formula, symmetry, case, theory, remark, result
BiBrCdO2, #107, -, HSE06+D3, -, average volume per atom 18 A^3/atom
"ZnTe (dopant: Li, doping density: 10^19/cm³, growth: 550 °C at anion share 1)", -, -, VASP (PBEsol), "in holes, at the solubility limit", base-10 logarithm of the doping limit per cm³ 19.94
CuScTe2, #122, -, r2SCAN, -, mass per unit volume 4.97 g/cm3; energy above the convex hull of competing phases 180 meV atom⁻¹; cohesive energy per atom 3.87 eV atom⁻¹
Al2B4V, #166, -, r2SCAN, -, mass per unit volume 3.75 g/cm3; energy above the convex hull of competing phases 92 meV atom⁻¹; cohesive energy per atom 5.50 eV atom⁻¹; DOS at E_F 0.24 per eV per atom
Na3GaF6, P21/c, -, "PET-MAD corrected by r2SCAN, by classical dynamics", an upper limit, "log₁₀ D_tr of Na (or upper bound) at 600 K for a vacancy fraction of 2% on its sublattice (classical MD, DFT-corrected potential) -7.16 cm²/s; logarithm of the sodium ion conductivity (or its upper limit) at 600 K with 2% vacancies on the sodium sublattice -2.16 log₁₀ of S/cm"
Ti electrode on GaAs(110) with a spacer of MgS 3 planes thick, -, -, our DFT code (r2SCAN), -, n-type barrier height φ_Bn 0.988 eV
Ba3PtO, Pnma, (121) surface, r2SCAN+rVV10, -, surface energy per unit area 0.6 J/m2
"Ag on Pd(100) at +2% strain, at 300 K and 0.02 ML/s", -, -, VASP (PBE), -, terrace migration barrier 0.507 eV; step-edge descent barrier 0.491 eV; log10(island count per cm2) 12.37; bare seed fraction at 1 ML 12.3 %; atoms entering the seed layer via the exchange mechanism 0.0 %
silicon containing 10^18.8 gallium atoms per cm³ as grown in a 10^−0.5 bar hydrogen ambient at 1200 °C, -, -, VASP (PBEsol with hybrid band edges), -, log₁₀ of the hole density in cm⁻³ 18.71; decimal logarithm of the solubility in atoms per cubic centimetre 20.04; dopant chemical potential relative to saturation -0.562 eV
LaLiSb, #216, -, r2SCAN, -, net spin moment 0.0 μ_B/atom
30 nm of germanium doped to 3.1×10²⁰ cm⁻³ with gallium over a background arsenic concentration of 3×10¹⁷ cm⁻³ following a 0.3 s anneal at 750 °C, -, -, VASP (LDA), -, active doping level at the surface 29.4 10¹⁹ cm⁻³
BaCsGe4Rh4, #65, -, r2SCAN, -, mass per unit volume 7.10 g/cm3; energy above the convex hull of competing phases 34 meV atom⁻¹; cohesive energy per atom 4.63 eV atom⁻¹; DOS at E_F 0.28 per eV per atom